First-principles data

MnZn<sub>2</sub>N<sub>3</sub> (Cmc2<sub>1</sub>), (100) surface, 14.1 Å thick film | HSE06 (remark: not the ground state) | largest spin moment on one atom 1.978 μB